DFT results

* Ba4CaO5 (R-3m): hybrid DFT (HSE06) calculated Eg^dir 4.02 eV
* KTlSe2 (I4/mcm): hybrid DFT (HSE06) calculated Eg^dir 2.02 eV, mass per unit volume 5.54 g/cm3, decomposition energy (negative if stable) -30 meV/atom
* ZnN4H8Cl2 (#12): hybrid DFT (HSE06) calculated Eg^dir 6.57 eV
* CeTh3O8 (#221): hybrid DFT (HSE06) calculated Eg^dir 3.53 eV, calculated energy gap including spin-orbit interaction 3.33 eV
* Rb2PdGeO4 (#84): hybrid DFT (HSE06) calculated Eg^dir 3.21 eV, calculated energy gap including spin-orbit interaction 3.18 eV
* Ba3TiO5 (P4/ncc): hybrid DFT (HSE06) calculated Eg^dir 4.34 eV, calculated energy gap including spin-orbit interaction 4.33 eV
* LiAlC (#216): hybrid DFT (HSE06) calculated Eg^dir 4.41 eV
* CaCdFeAlO5 (P212121): hybrid DFT (HSE06) calculated Eg^dir 3.41 eV